Calculated properties

O-vacancy defect near the interface of an amorphous SiO2 film on amorphous InGaZnO4, at a depth of 3.3 Å in amorphous InGaZnO4 from interface 1, with 1 Ga, 1 In and 2 Zn nearest neighbors by TASK (remark: one site in one model; a metastable level in HSE06; the glass itself may hold the carrier; includes a wider rearrangement of the stack; the same calculation in HSE06 missed its lab check) → thermodynamic charge-state transition energy (+1/0) measured from the valence band top of amorphous InGaZnO4 1.76 eV
O-vacancy defect near the interface of an amorphous Al2O3 film on amorphous InGaZnO4, 1.4 Å into the a-Al2O3 from interface 2 by r2SCAN meta-GGA (remark: one site in one model; one charge is only metastable; a nearby site is lower; a lower state of another sort isn't counted; a lower structure may be missing; the same calculation in HSE06 missed its lab check) → thermodynamic charge-state transition energy (+2/+1) measured from the valence band top of amorphous InGaZnO4 3.53 eV, thermodynamic charge-state transition energy (+2/0) measured from the valence band top of amorphous InGaZnO4 2.63 eV
hydrogen interstitial close to the amorphous HfO2/amorphous InGaZnO4 interface, site in a-HfO2 at 1.8 Å from interface no. 1, bound to 1 O in the +1 state and to 1 In plus 1 Zn in the -1 state by TASK (remark: one site in one model; one charge is only metastable; its depth differs with its charge; the same calculation in HSE06 missed its lab check) → thermodynamic charge-state transition energy (+1/-1) measured from the valence band top of amorphous InGaZnO4 3.12 eV